* Ba2PCl (#166), +4.5% uniaxial strain along [1-100], other dimensions held: GGA-PBE energy relative to the unstrained cell 11.91 meV/atom, uniaxial stress, positive in tension 2.228 GPa